First-principles data

When a (11-20)-oriented rhombohedral caesium oxide surface (space group R-3m) (8.5 Å film) is calculated with DFT-LDA, the surface energy is 0.39 J/m².
We ran GGA-PBEsol on a (110)-oriented zinc-blende ZnSe surface (space group F-43m) (6.0 Å film) and found that its surface energy is 0.45 J/m². When it is measured, the surface energy is 0.6 J/m² ((110) face, fracture energy, fracture experiments).
When the (110) surface of GeSiO4 (space group I41md) (6.5 Å film) is calculated with GGA-PBEsol, the surface energy is 1.10 J/m².
When the (001) surface of FeB-type TiSi (space group Pnma) (10.0 Å film) is calculated with MACE-MPA-0 (machine-learned potential), the surface energy is 2.36 J/m².
We ran PET-OMAD-S (machine-learned potential) on a (11-20)-oriented rhombohedral ordered Mg$_{0.5}$Zn$_{0.5}$O surface (space group R3m) (9.8 Å film) and found that its surface energy is 1.23 J/m².
When the (100) surface of RuIrNiSi6 (space group Imm2) (5.8 Å film) is calculated with MACE-MPA-0 (machine-learned potential), the surface energy is 1.31 J/m².
We ran MACE-MPA-0 (machine-learned potential) on a (100)-oriented tetragonal Cu$_2$As surface (space group P4/nmm) (9.6 Å film) and found that its surface energy is 0.73 J/m².
We ran GGA-PBE on a (110)-oriented half-Heusler MgPtSb surface (6.7 Å film) and found that its surface energy is 0.88 J/m².
When a (010)-oriented monoclinic ordered Hf$_{0.5}$Zr$_{0.5}$S$_2$ surface (space group P2$_1$/m) (5.6 Å film) is calculated with GGA-PBE (remark: doubtful: it includes the strain energy of another functional's geometry), the surface energy is 0.89 J/m².
When a (110) slab of tiemannite (mercuric selenide) (8.7 Å film) is calculated with r2SCAN meta-GGA, the surface energy is 0.16 J/m².
When a (100)-oriented monoclinic ordered TiSi$_{0.5}$Ge$_{0.5}$ surface (space group C2/m) (4.3 Å film) is calculated with GGA-PBEsol, the surface energy is 1.13 J/m².
When a (110)-oriented orthorhombic SrAg$_2$ surface (space group Imma) (4.1 Å film) is calculated with GGA-PBE, the surface energy is 0.67 J/m².
We ran GGA-PBE on the (11-20) surface of Ga3P2As (space group P3m1) (7.8 Å film) (remark: doubtful: it includes the strain energy of another functional's geometry) and found that its surface energy is 0.64 J/m².
We ran DFT-LDA on a (11-20)-oriented trigonal TiMoC surface (space group P3m1) (4.5 Å film) (remark: doubtful: it includes the strain energy of another functional's geometry) and found that its surface energy is 3.39 J/m².
When the (001) surface of CdO (space group Fm-3m) (9.4 Å film) is calculated with r2SCAN+D3(BJ) (remark: doubtful: it includes the strain energy of another functional's geometry), the surface energy is 0.98 J/m². Measurements on CdO (Fm-3m) find a mean surface energy of 0.5 J/m² (rough surface enthalpy from heat of dissolution of powder, heat of solution calorimetry).
We ran AM05 on a (010)-oriented orthorhombic HfPdSi surface (space group Pnma) (3.9 Å film) (remark: doubtful: it includes the strain energy of another functional's geometry) and found that its surface energy is 2.26 J/m².
When a (110)-oriented tetragonal ordered Sc$_{0.5}$In$_{0.5}$N surface (space group P4/mmm) (9.1 Å film) is calculated with GGA-PBEsol, the surface energy is 1.04 J/m².
When a (110)-oriented orthorhombic W$_2$Mo surface (space group Cmme) (6.4 Å film) is calculated with PET-MAD-S 1.6 (machine-learned potential), the surface energy is 3.64 J/m².
When a (001)-oriented orthorhombic PdAu$_2$ surface (space group Cmcm) (8.2 Å film) is calculated with PET-OMat-S (machine-learned potential), the surface energy is 1.12 J/m².
When a (001)-oriented wolframite-type zinc tungstate surface (5.0 Å film) is calculated with PET-MAD-S 1.6 (machine-learned potential), the surface energy is 0.71 J/m².
When a (001) slab of cassiterite (stannic oxide) (8.0 Å film) is calculated with PBE+D3, the surface energy is 2.07 J/m².
We ran EAM (force field) on the (001) surface of W2Re (space group Fmmm) (13.3 Å film) and found that its surface energy is 2.50 J/m².
We ran PET-OMAD-S (machine-learned potential) on a (100)-oriented MnP-type palladium monosilicide surface (space group Pnma) (8.3 Å film) and found that its surface energy is 1.68 J/m².
We ran GGA-PBE on a (100)-oriented tetragonal zirconium dioxide surface (7.2 Å film) and found that its surface energy is 0.87 J/m². In the lab, ZrO2 (tetragonal, P42/nmc) shows a mean surface energy of 0.9 J/m² (powder, nanostructure, surface enthalpy, nanocrystalline, area from XRD crystallite size, oxide melt solution calorimetry).